First-principles data

Ni_n cluster (n = 3) adsorbed on a 1T-phase PtSe2 monolayer, lowest-energy 2D structure, lying flat | r2SCAN+rVV10 | shortest Ni-Ni distance in the cluster 2.47 Å | shortest distance to a surface Se atom 2.21 Å | Σq_Bader over the cluster atoms 0.74 e | net Hirshfeld spin moment of the cluster 0.0 μB | binding energy of the cluster to the surface, relative to the free cluster in the same frozen geometry (positive if bound) 5.19 eV
β-Si3N4 (space group P63/m), interstitial Ir, charge -3, atom: Si with 4 N at 1.80 to 1.83 Å and 1 Ir at 2.33 Å, 2.3 Å from the defect | PBEsol ΔSCF on r2SCAN geometries (remark: such values missed their lab check; the frozen core may make Si's shifts 10 to 20% too large) | Si 2p core-electron binding energy shift (ΔCEBE) relative to the pristine lattice -2.43 eV
breaking by HF2⁻ in the presence of NH4⁺, in water, of the Si-Si bond of an edge Si(OH)2-Si on a ten-atom silicon cage capped with H (a (100)-face cluster model of silicon), extra explicit H2O: 3, etchant: 1 mol/L, preassociated, mechanism: associative | ωB97M-V/SMD//B3LYP-D4 (remark: this method missed its lab check) | relative electronic energy of the product complex (separated reactants set to zero) -146.7 kJ/mol
aqueous conversion of [Bi(C6H4O2)(OH)(H2O)2] (roughly square pyramidal, singlet, ligand bound by 2 phenolic O) to [Bi(C6H4O2)(OH)(H2O)] (seesaw, singlet, ligand bound by 2 phenolic O), balanced by liquid water; ligand, in any protonation state: catecholate | r2SCAN-D4/SMD//B3LYP-D4 with no outer waters (remark: not checked against measurements) | ΔG°(25 °C) -4.2 kJ/mol
In-Ga-Zn oxide (amorphous, 2:3:1 metal atomic ratio), O atom (bonded to 1 In and 2 Ga at 1.84 to 2.11 Å) (the higher in coupling of 2 such), no defects, quench #6 | r2SCAN with semicore states (remark: such values missed their lab check; a learned potential made the glass) | ¹⁷O C_Q 4.30 MHz
decomposition of adsorbed SiBr2CH3 to adsorbed CH3 and adsorbed SiBr2 on the W(110) surface | r2SCAN+rVV10//rev-vdW-DF2 (remark: the same calculation in rev-vdW-DF2 missed its lab check; the barrier may be far too high, as the path may not begin at the reactant's lowest pose; only an estimate, as no saddle converged; a reactant or product has no intact minimum; further bonds break past the saddle) | activation energy from the adsorbed reactant 1.93 eV
CoSi (amorphous), melt-quenched, collinear ferromagnetic initialisation | LDA on PBEsol geometries (remark: a learned potential made the glass) | mean local moment magnitude 0.00 μB | largest atomic moment (magnitude) 0.01 μB
the aqueous equilibrium [VO(NH3)(H2O)4]²⁺ ⇌ [VO(NH3)(OH)(H2O)3]⁺ + H⁺ | r2SCAN-D4/SMD//B3LYP-D4 with 12 explicit outer waters (remark: the same calculation in ωB97M-V/SMD missed its lab check; the method's mean absolute error on like measurements is 2.6 log units) | pK_a at 25 °C 2.7